Calculated properties

compound & system & theory & shortest Cu-Si distance from the solute [Å] & shortest Cu-Co distance from the solute [Å] & Bader charge of the Cu solute [e] & Voronoi volume of the Cu solute [Å³] \\
\hline
Cu substituting for Co at the Σ5 (310)[001] symmetric tilt grain boundary in fluorite CoSi$_2$ & most stable solute configuration, Γ = 1/0.89 atoms/nm² & r2SCAN meta-GGA & 2.42 & 2.51 & -0.02 & 13.6 \\